Computed values

With M05, we obtain for 15R-ZnS a calculated energy band gap of 4.38 eV. Measurements on ZnS (zincblende, F-43m) find a band gap of 3.8 eV (direct).

Calculations on HfPd<sub>8</sub> (I4/mmm) (+3% uniaxial deformation along [001]) with r2SCAN+SOC yield a calculated energy band gap of 0.00 eV.